Ag2TlPO4 in I-42m, #121 (at the lattice parameters of Na2TlPO4) was studied in HSE06, where its average nearest-neighbor distance equals 1.904 Å and its Ag-site bond length averaged over the 4 nearest neighbours equals 2.334 Å. Within r²SCAN, Cu3Sn in P63/mmc, #194 (+3% biaxial strain in (11-20), no Poisson relaxation) is found to have an average nearest-neighbor distance of 2.634 Å, a shortest Cu–neighbor distance in the first coordination shell of 2.585 Å and a maximum distance from Cu to its first-shell neighbors of 3.071 Å. Mo2AlC in P63/mmc, #194 (at the lattice parameters of Ta2AlC) was studied in r²SCAN, where its average nearest-neighbor distance equals 2.330 Å and its Mo-site bond length averaged over the 3 nearest neighbours equals 2.143 Å. Within PBEsol, AuAsTe4 in C2/m, #12 (+1.5% strain along the [100] axis, no transverse cell relaxation) is found to have an average nearest-neighbor distance of 2.837 Å, a shortest Au–neighbor distance in the first coordination shell of 2.809 Å and a maximum distance from Au to its first-shell neighbors of 2.856 Å. Within PBEsol, Co3MgC in Pm-3m, #221 (at the lattice parameters of Co3ZnC) is found to have an average nearest-neighbor distance of 1.994 Å and a Mg-site bond length averaged over the 12 nearest neighbours of 2.605 Å. CuInAu2Sn2 in R3m, #160 (at the lattice parameters of AgInAu2Sn2) was studied in r²SCAN, where its average nearest-neighbor distance equals 2.771 Å and its Cu-site bond length averaged over the 10 nearest neighbours equals 3.028 Å. CdI2-type vanadium ditelluride ([1-100], [11-20] shear strain component = +4.5%) was studied in r2SCAN+D3(BJ), where its average nearest-neighbor distance equals 2.684 Å, its shortest V–neighbor distance in the first coordination shell equals 2.684 Å and its maximum distance from V to its first-shell neighbors equals 2.730 Å. Within r²SCAN, TiIr2Au in P4/mmm, #123 (at the lattice parameters of TiIr2Cu) is found to have an average nearest-neighbor distance of 2.652 Å and an Au-site bond length averaged over the 12 nearest neighbours of 2.689 Å. Within r²SCAN, LaZnSi in P4/nmm, #129 (at the lattice parameters of LaZnAl) is found to have an average nearest-neighbor distance of 2.798 Å and a Si-site bond length averaged over the 4 nearest neighbours of 2.625 Å. LiTiPdAl in F-43m, #216 (at the lattice parameters of LiZrPdAl) was studied in r²SCAN, where its average nearest-neighbor distance equals 2.744 Å and its Ti-site bond length averaged over the 8 nearest neighbours equals 2.744 Å. Within r²SCAN, AgCuZn2 in P63/mmc (on the lattice of MgCuZn2) is found to have an average nearest-neighbor distance of 2.571 Å and an Ag-site bond length averaged over the 8 nearest neighbours of 2.749 Å. Sn3ZnSe4 in Amm2, #38 (at the lattice parameters of Cd3ZnSe4) was studied in r²SCAN, where its average nearest-neighbor distance equals 2.610 Å and its Sn-site bond length averaged over the 4 nearest neighbours equals 2.814 Å. Within r²SCAN, PtAu3 in Pm-3m (on the lattice of PtPd3) is found to have an average nearest-neighbor distance of 2.766 Å and an Au-site bond length averaged over the 12 nearest neighbours of 2.766 Å. Within PBEsol, Sn2AsSe in R-3m, #166 (at the lattice parameters of Sn2AsTe) is found to have an average nearest-neighbor distance of 2.963 Å and a Se-site bond length averaged over the 6 nearest neighbours of 3.054 Å. Within r²SCAN, ordered TcAs1.5P2.5 in P1, #1 (at the lattice parameters of Mn2As3P5) is found to have an average nearest-neighbor distance of 2.243 Å and a Tc-site bond length averaged over the 6 nearest neighbours of 2.357 Å. Within HSE06, rock-salt GaN in Fm-3m (+4.5% biaxial strain in the (110) plane, other dimensions held) is found to have an average nearest-neighbor distance of 2.152 Å, a shortest N–neighbor distance in the first coordination shell of 2.152 Å and a maximum distance from N to its first-shell neighbors of 2.199 Å.